{"formula": "Ag(001) on W-ended W2B(001) (CuAl2 structure)", "xc": "r²SCAN+rVV10", "ideal work of separation [J m-2]": 3.14, "work of adhesion Wad (at most 2γ_metal) [J m-2]": 2.59, "contact angle θ [degrees]": 0, "interfacial distance [angstrom]": 2.26}